DFT results

tetragonal rutile tin dioxide by PBE => E_form -1.64 eV/atom; vs observed: formation enthalpy -581 kJ/mol (cassiterite, 298 K)
ordered In0.8Ga0.2Bi (space group R3m), +2.25% equibiaxial strain in (0001) by PBE+D3(BJ) (remark: doubtful) => electronic density of states near the Fermi level (within about 0.2 eV) 0.122 states/eV per atom
SnO (space group Pmn21), -1% uniaxial strain along [001] by rSCAN => effective mass of electrons 0.32 mₑ
Pb2TiTaO6 (space group P4/mmm), +1% uniaxial strain along [100] by TPSS => electronic density of states near the Fermi level (within about 0.2 eV) 0.289 states/eV per atom, spin polarisation near the Fermi level 24.95 %
zinc-blende gallium nitride (space group F-43m) by PBE => K0 183 GPa; vs observed: GaN (wurtzite, P63mc): bulk modulus 187 GPa (high-pressure X-ray diffraction)
PbGeSe3 (space group P3m1), +3% equibiaxial strain in (0001) by PBE => electronic density of states near the Fermi level (within about 0.2 eV) 0.496 states/eV per atom
Ba2TiMnO6 (space group P4/mmm), on the lattice of Sr2TiMnO6 by PBE => calculated E_gap 0.00 eV
ordered Ge0.25Si0.75O2 (space group Pmmm), uniaxially strained by -0.5% along [001] by PBE0@PBE => calculated min. direct gap 6.792 eV
ordered Mg0.25Zn0.75S (space group Pm), Pm configuration, 33% heteroatomic pairs by PBE+D3(BJ) (remark: doubtful: it includes the strain energy of another functional's geometry) => ΔE vs. Pmn21 order 2.278 meV per atom
ordered W0.5Mo0.5Se1.75Te0.25 (space group Cm), +0.75% equibiaxial strain in (100) by rVV10 => volume per atom 22.3 Å3/atom
TaSiC2 (space group P6_3mc) by MACE-MPA-0 (machine-learned potential) => lowest optical phonon frequency at Γ (imaginary shown as negative) 57.47 cm^-1
La2IrSn4 (space group Amm2) by SevenNet-0 (machine-learned potential) => volume per atom 27.2 Å3/atom
silver (space group P6/mmm) by LDA => electronic density of states near the Fermi level (within about 0.2 eV) 0.263 states/eV per atom, average Fermi velocity 12.97 10⁵ m/s
HfSn3O8 (space group Pmmm), [100]–[001] shear strain: +0.75% by PBE (remark: doubtful: the differences between the cells may be largely numerical noise or rounding) => effective mass of electrons 0.24 mₑ
cubic magnesium germanide by vdW-DF2 => lowest optical phonon frequency at Γ (imaginary shown as negative) 197.2 cm^-1
glaserite-type K1.5Na0.5CrO4, pressure: 6 GPa by r2SCAN => calculated min. direct gap 3.115 eV